Calculated properties

| compound | case | method | remark | result |
|---|---|---|---|---|
| bare Mo(110) | reaction Mo(CO)6 → Mo(CO)5* + CO* at a full inhibitor layer of CF3COOH (bound by CF3COOH → C2OF3* + O* + ½ H2; 3.9 per nm²), 1.54 nm² cell | r2SCAN+rVV10 | not checked against measurements | ΔE, separated reactants → adsorbed products 0.00 eV |
| elementary step SiFCH3* + * → CH3* + SiF* on Si-terminated NbSi2(10-12) | - | RPBE//rev-vdW-DF2 | not checked against measurements | surface reaction energy ΔE, each adsorbate in its own cell -0.34 eV |
| Al(CH3)Cl2* → AlCl2* + CH3* on Rh(211) | - | optB88-vdW//rev-vdW-DF2 | this method puts whole depositions too far uphill | surface reaction energy ΔE, each adsorbate in its own cell -0.46 eV |
| clean TiN(100) | reaction thiophene → C4H3S* + H* (by C-H scission, with the H going to the surface's N), 1.16 nm² surface unit cell | rev-vdW-DF2//r2SCAN+rVV10 | not checked against measurements; its electronic state is in doubt | ΔE, separated reactants → adsorbed products 0.28 eV |
| amorphous Y2Si2O7 | reaction Y-O + H2O → Y-OH + H-O of one molecule with one Y-O bond, at one 2.32 Å bond picked for a low transition state, with the attacked Y bonded to 8 O, and the leaving O to 1 Si and 2 Y at angles of 100° and 163° to the bond | rev-vdW-DF2 on r2SCAN+rVV10 geometries | the same calculation in r2SCAN+rVV10 missed its lab check on reaction energies; a learned potential made the glass; other bonds change too; the search is unsure in glasses with a metal; the attacked bond doesn't fully break | ΔE_rxn (vs. free molecule + empty glass, negative = favourable) -1.20 eV |
| the reaction SiHN(C(CH3)(NCH(CH3)2))(CH(CH3)2)* → SiN(C(CH3)(NCH(CH3)2))(CH(CH3)2)* + H* on Si-terminated NiSi2(111) | - | optB88-vdW//rev-vdW-DF2 | not checked against measurements | surface reaction energy ΔE, each adsorbate in its own cell -0.07 eV |
| reaction Zn(C2H5)(dmap)* → Zn(C2H5)* + dmap* on Cu(111) | dmap: 1-dimethylamino-2-propoxide | optB88-vdW//rev-vdW-DF2 | this method puts whole depositions too far uphill | surface reaction energy ΔE, each adsorbate in its own cell -0.17 eV |
| dissociation of adsorbed CH3CNHCH into adsorbed CH3CNHC and H on Ru(10-15) | - | RPBE//rev-vdW-DF2 | not checked against measurements | surface reaction energy ΔE, each adsorbate in its own cell -0.85 eV |
| Cl-terminated Si0.5Ge0.5(100)-(2×1) with one Cl per dimer atom | etch step (*Ge)SiCl3 → *GeCl + SiCl2(g) (SiCl2 leaving; once the site has reacted with 2 HCl), Si–Cl = 2.03/2.03/2.04 Å and Si–Ge = 2.43 Å at the reacting Si before scission of its 2.03 and 2.43 Å bonds, 1.22 nm² supercell | RPBE//r2SCAN+rVV10 | r2SCAN+rVV10 missed its lab check on desorption; includes the strain of a crowded layer; may include the relief of strain in an etched pit; one random arrangement of the alloy | ΔE_r (final state: separated products) 0.39 eV; E_des of the gaseous product -0.32 eV |
| elementary step NH3* → NH2* + H* at the Al/Ir-terminated (110) surface of IrAl | - | RPBE//rev-vdW-DF2 | not checked against measurements | surface reaction energy ΔE, each adsorbate in its own cell -0.05 eV |
| CH2OH* dissociation to HCHO* and H* on Mo/Si-terminated t-MoSi2(110) | - | RPBE//rev-vdW-DF2 | not checked against measurements | surface reaction energy ΔE, each adsorbate in its own cell -0.56 eV |
| β-phase Si3N4(0001) covered by 6.0 OH and 6.0 NH per nm² | reaction O-H* + RuCpEt(CO)2 → O-Ru(C5H5)(CO)2* + C2H6 (RuCpEt(CO)2 = dicarbonyl(cyclopentadienyl)(ethyl)ruthenium), 1.50 nm² surface unit cell | HSE06-D3(BJ)//r2SCAN+rVV10 | not checked against measurements; the slab has a lower form | ΔE, separated reactants → adsorbed products -1.15 eV; E(separated products) − E(separated reactants) -0.86 eV; energy of desorption of the volatile product 0.29 eV |
| loss of Br from Al(CH3CH(CH2)CH3)Br* to form Al(CH3CH(CH2)CH3)* and Br* on the mixed Al/Sc termination of Al3Sc(111) | - | optB88-vdW//rev-vdW-DF2 | this method puts whole depositions too far uphill | surface reaction energy ΔE, each adsorbate in its own cell 0.00 eV |
| otherwise H-covered diamond(001)-2×1 | reaction Cl* + H* → HCl(g) (recombinative desorption) at the two atoms of one dimer (C-Cl and C-H), 1.01 nm² cell | HSE06-D3(BJ)//r2SCAN+rVV10 with a ωB97M-V cluster correction | not checked against measurements | reaction energy including product desorption 3.27 eV |
| surface reaction MoF2* + H* → MoF* + HF* on the Si-terminated Mo3Si(110) surface | - | r2SCAN+rVV10//rev-vdW-DF2 | this method puts whole depositions too far uphill | surface reaction energy ΔE, each adsorbate in its own cell 0.57 eV |
| Al(N(CH3)2)3* + TiCl4* → Al(N(CH3)2)3Cl* + TiCl3* on the Al-terminated γ-TiAl(110) surface | - | rev-vdW-DF2 | this method puts whole depositions too far uphill | surface reaction energy ΔE, each adsorbate in its own cell 0.35 eV |
| surface reaction WO2Cl2(ads) + H(ads) → WO2Cl(ads) + HCl(ads) on W(110) | - | optB88-vdW//rev-vdW-DF2 | this method puts whole depositions too far uphill; a pose with a barely broken bond is lower | surface reaction energy ΔE, each adsorbate in its own cell 1.71 eV |
| CNCNC* → CNC* + CN* on Ni(111) | - | RPBE//rev-vdW-DF2 | not checked against measurements | surface reaction energy ΔE, each adsorbate in its own cell -0.06 eV |
| Si(100)-(2×1), with one H on each dimer atom | reaction Si-H* + HfCpCl3 → Si-HfCl3* + CpH (HfCpCl3 = trichloro(cyclopentadienyl)hafnium), 1.18 nm² cell | HSE06-D3(BJ)//r2SCAN+rVV10 | not checked against measurements | ΔE, separated reactants → adsorbed products 0.80 eV; E(separated products) − E(separated reactants) 1.24 eV; energy of desorption of the volatile product 0.44 eV |
| H loss from cyclic C(CH2CH3)(SiH3)CHCHCHCH* to cyclic C(CH2CH3)(SiH2)CHCHCHCH* and adsorbed H on Si-terminated CoSi2(111) | - | RPBE//rev-vdW-DF2 | not checked against measurements | surface reaction energy ΔE, each adsorbate in its own cell -0.56 eV |
| decomposition CHCHCHCHCH* → CHCHCCHCH* + H* over Ni-terminated δ-Ni2Si(100), indexed with b < a < c | - | RPBE//rev-vdW-DF2 | not checked against measurements | surface reaction energy ΔE, each adsorbate in its own cell -0.02 eV |
| methylated a-SiO2 slab modeling SiOCH, bearing 2.8 Si-CH3 groups and 1.4 OH groups per nm² | reaction OH* + BuSH → SBu* + H2O (BuSH = butanethiol), 1.45 nm² surface unit cell | r2SCAN+rVV10 | not checked against measurements; one patch of a glass that a learned potential made; the slab may have a lower form | ΔE, separated reactants → adsorbed products -0.02 eV; E(separated products) − E(separated reactants) 0.29 eV; energy of desorption of the volatile product 0.32 eV |
| a-Ta2O5 (4.7 OH/nm²) | reaction [C2H3O2]* + Ru(tmm)(CO)3 → [C2H3O2]Ru(tmm)(CO)2* + CO (Ru(tmm)(CO)3 = tricarbonyl(trimethylenemethane)ruthenium) at a full inhibitor layer of acetic acid (bound by AcOH + OH* → C2H3O2* + H2O; 3.9 per nm²), 1.27 nm² surface unit cell | ωB97M-V//r2SCAN+rVV10 | not checked against measurements; one patch of a glass that a learned potential made; the slab has a lower form | ΔE, separated reactants → adsorbed products 0.16 eV; E(separated products) − E(separated reactants) 0.51 eV |
| the reaction cyclo[CH(O)CH2CH2CHCHCH2CH2CH]* + O* → cyclo[CCH(O)CH2CH2CHCHCH2CH2]* + OH* on Ir(111) | - | optB88-vdW//rev-vdW-DF2 | not checked against measurements | surface reaction energy ΔE, each adsorbate in its own cell -0.16 eV |